According to r2SCAN+rVV10, the reaction Ta-N + H2O → Ta-OH + H-N of one molecule with one Ta-N bond in vitreous Ta3N5 (at one 2.09 Å bond picked as typical, with the attacked Ta bonded to 5 N, and the leaving N to 4 Ta at angles of 97°, 99° and 148° to the bond, with the molecule beside it, before it reacts) (remark: a learned potential made the glass; other bonds change too) has a distance between the attacked Ta and the leaving N of 2.13 angstrom, a r(Ta_attacked–O_molecule) of 2.13 angstrom, an O(molecule)–H(transferred) distance of 1.00 angstrom and a leaving N–transferred H separation of 2.35 angstrom.